Simulation summary

Crystal; Space group; System; lab value; Theory; Remark; Result
indium (In); Pm-3n; -; -; HSE06 hybrid DFT; doubtful: the k-mesh, or the interpolation on it, may be too coarse; D(E) averaged from about 0.2 eV below to about 0.2 eV above EF 0.459 states/eV per atom
Al4CoPt2; R-3m; +1.2% equibiaxial strain in (0001); -; AM05; -; atomic volume 15 Å3/atom
AgIn3Rh2; P4/mmm; -; -; AM05; -; calculated band gap Eg 0.0 eV
AlSSe3W; Amm2; -; -; GGA-PBEsol; -; max. Γ phonon freq. (computed cell) 396.0 cm⁻¹
Al2In3P4Sb; R3m; with the lattice vectors of In3Al2As4Sb; -; PET-MAD-S 1.6 (machine-learned potential); without LO-TO splitting; highest optical phonon frequency at Γ 412 cm⁻¹
Ga4C3; R-3m; +1.6% biaxial strain in the (0001) plane; -; PET-OMat-S (machine-learned potential); without LO-TO splitting; highest optical phonon frequency at Γ 630 cm⁻¹
LaMoN3; Pmc21; uniaxial strain ε = +0.8% along [010]; -; r2SCAN meta-GGA; -; "wavenumber of the lowest-lying optical phonon at the Brillouin zone centre (negative if imaginary) 57.96 cm⁻¹; average electronic part of the relative permittivity 10.72; n_avg (long-wavelength limit, mean over directions) 3.274"
AlGa2P3; I-4m2; -; -; HSE06 hybrid DFT; -; calculated band gap Eg 2.3 eV
Al4AsP3; Amm2; -; -; r2SCAN meta-GGA; without LO-TO splitting; highest optical phonon frequency at Γ 431 cm⁻¹
AlLiO4Zn2; I-42m; -; -; HSE06 hybrid DFT; -; atomic volume 11 Å3/atom
CaMg2As2; P-3m1; -; -; HSE06 hybrid DFT; -; calculated band gap Eg 1.9 eV
Hf3In2Ru; P4/mmm; -; -; vdW-DF2; -; heat of formation -0.2 eV/atom
Mo4ScTi; F-43m; with the lattice vectors of ScHfMo4; -; r2SCAN meta-GGA; -; "average nearest-neighbor distance 2.823 Å; avg. NN distance at the Ti site (16 neighbors) 3.167 Å"
Fe3Al2Pb; P-6m2; -; -; r2SCAN meta-GGA; -; "D(E) averaged from about 0.2 eV below to about 0.2 eV above EF 0.466 states/eV per atom; spin polarization P close to the Fermi level -23.98 %; largest atomic spin magnetic moment 2.288 Bohr magnetons"
In3Te4; R-3m; uniaxial strain ε = -0.75% along [1-100]; -; HISS+SOC; -; calculated band gap Eg 0.0 eV
Nb4Ni; Fmmm; -; -; HSE06 hybrid DFT; -; heat of formation 0.0 eV/atom
CoFe2NiP4Pd4; I-42m; shear strain of +2.25% between the [100] and [001] directions; -; LAK; -; calculated band gap Eg 0.0 eV
Co2CuNb; P4/mmm; with the lattice vectors of NbRh2Cu; -; OFR2; -; calculated band gap Eg 0.0 eV
SnSi2Ge3; P3m1; -; -; HISS+SOC; doubtful: so small a gap may close between the k-points; calculated band gap Eg 0.1 eV
SSb2SeTe2; P-1; -; -; DFT-LDA; -; "polycrystalline transverse sound velocity 1.483 km s⁻¹; Debye temperature ΘD from the average sound velocity 163.1 K"
AlAs5Ga2In2; Cm; -; -; HSE06 hybrid DFT; -; average electron effective mass 0.06 m_0
GaIn3Se2Y4; Pm; uniaxial strain ε = +2.4% along [010]; -; r2SCAN meta-GGA; -; "longest In–X distance (X = first-shell neighbor) 2.736 Å; mean transverse strain ε_trans -0.783 %"
Au5Pd; P4/mmm; -; -; GGA-PBEsol; -; atomic volume 17 Å3/atom
Ga4HgP4Te; R3m; -; -; r2SCAN meta-GGA; -; atomic volume 23 Å3/atom
B1 titanium carbide; -; ε = +2% along [111], all other strain components zero; -; GFN1-xTB (tight binding); -; "energy relative to the unstrained structure 5.597 meV/atom; uniaxial tensile stress (negative in compression) 8.673 GPa"
Al3Nb2TaTi3W3; Imm2; +2% equibiaxial strain in (001); -; HISS+SOC; -; "energy relative to the unstrained structure 10.09 meV/atom; mean in-plane normal stress in the tension-positive convention 4.913 GPa"
4H-ZnS; P63mc; +3.6% biaxial strain in the (0001) plane; unstrained ZnS (4H, P63mc): band gap = 3.85 eV; GLLB-SC; -; calculated band gap Eg 3.3 eV
B20 cobalt monosilicide; -; uniaxial strain ε = +3% along [111]; -; r2SCAN meta-GGA; -; wavenumber of the lowest-lying optical phonon at the Brillouin zone centre (negative if imaginary) 193.7 cm⁻¹
scheelite lutetium niobate; -; -; -; r²SCAN+D3(BJ); -; direction-averaged hole mass mh (harmonic mean) 2.061 m_0
AlCl6Cs2K; Fm-3m; -; -; PET-OMat-S (machine-learned potential); -; heat of formation -2.0 eV/atom
Al2GaIn5O12; P1; +2% equibiaxial strain in (100); -; PET-OMAD-S (machine-learned potential); -; "energy relative to the unstrained structure 6.609 meV/atom; mean in-plane normal stress in the tension-positive convention 4.468 GPa"
InMg2NaSSe3; Cm; -; -; GGA-PBEsol; -; "polycrystalline transverse sound velocity 1.787 km s⁻¹; Debye temperature ΘD from the average sound velocity 199.9 K"